clean (10-10) surface of wurtzite ZnO, C atom (in C9H17N2Zr; bonded to H, 2 C and Zr; one of 5 alike) of the adsorbed product of the step ZrCp(NMe2)3 → Zr(C5H5)(NMe2)2* + NMe2*, adsorbate coverage of 0.75 per nm²
functional: r²SCAN ΔSCF on r²SCAN+rVV10 geometries
remark: its lab check passed, but had no case like this; the product may have lower forms
core-level C 1s binding energy (from the vacuum level of the adsorbate-free surface, calibrated to one measured line): 290.44 eV

Al2O3 (amorphous, 7.2 surface OH per nm²), C atom (in a molecule with no bond to the surface; bonded to 3 H and C) of intact adsorbed Pt(MeCp)Me3, adsorbate coverage of 0.90 per nm²
functional: HSE06 ΔSCF on r²SCAN+rVV10 geometries
remark: its lab check passed, but had no case like this; one small patch, and a learned potential made the glass; the surface is metastable, as it has a lower form
core-level C 1s binding energy (from the vacuum level of the adsorbate-free surface, calibrated to one measured line): 289.64 eV